gas-phase addition of SiH$_2$Cl$_2$ to OsO$_4$ to form OsO$_3$(SiH$_2$ClO)Cl by ωB97X-D3(BJ) => q$_{Hirshfeld}$(Os) in the first reactant 0.97 e, d(Si–Cl) of the reacting bond in the second reactant 2.04 Å, Mayer bond order (MBO) of the reactive Si–Cl bond in the second reactant 1.18, Hirshfeld partial charge on the Si atom of the second reactant 0.35 e
gas-phase addition of HF to OsO$_4$ to form OsO$_3$(OH)F by ωB97X-D3(BJ) => q$_{Hirshfeld}$(Os) in the first reactant 0.97 e, d(H–F) of the reacting bond in the second reactant 0.93 Å, Mayer bond order (MBO) of the reactive H–F bond in the second reactant 0.97